tetragonal NbWAl6 in P4/mmm | r2SCAN meta-GGA | mean atomic volume 15.3 Å^3/atom
rhombohedral Th2Co17, neutral thorium vacancy defect, supercell of 38 atoms, under cobalt-rich conditions | DFT (PBEsol) | formation enthalpy 4.54 eV
D022-TiGa3(100) surface, 9.5 Å thick film | DFT (PBEsol) (remark: doubtful: it includes the strain energy of another functional's geometry) | E_surf 1.71 J m-2
orthorhombic ordered Ga0.5Al0.5N(100) surface in Pmn2_1, 9.4 Å thick film | PET-MAD-S 1.6 (machine-learned potential) | E_surf 2.20 J m-2
Ti2NbVSi8 in C222 | PET-OMAD-S (machine-learned potential) | mean atomic volume 13.6 Å^3/atom
cubic Zn3Pb in Pm-3m | DFT (PBEsol) | mean atomic volume 18.8 Å^3/atom
orthorhombic GeSi11 in Pmm2 | HSE06 hybrid DFT | calculated width of the largest electronic gap close to E_F 1.276 eV | calculated electronic gap between occupied and empty levels 1.276 eV
VSi2, (0001) film, about 11 Å thick, with Mo for the outermost V | r2SCAN meta-GGA (remark: doubtful) | vacuum work function 4.23 eV
SnSiO4 in Pmn21, (100) surface, 8.9 Å film | DFT-LDA | E_vac − E_VBM 6.68 eV
rhombohedral GaAlPSb(11-20) surface in R3m, 8.3 Å thick film | DFT (PBEsol) | E_vac − E_VBM 5.06 eV
BiSbSeTe2, P substituting for Se in a sheet, 1 in 4 | DFT (PBE) | lattice parameter a 4.240 Å | lattice parameter b 7.430 Å | out-of-plane distance between the outermost atoms 7.206 Å | avg. dopant–NN distance (6 neighbors) 2.977 Å | relative change in area per atom -0.989 %
monoclinic ordered Sn0.1Si0.9 in Cm, neutral silicon vacancy defect (site 5 of 9), supercell of 30 atoms, under silicon-rich conditions | DFT-LDA (remark: doubtful: it includes the strain energy of another functional's geometry) | formation enthalpy 3.36 eV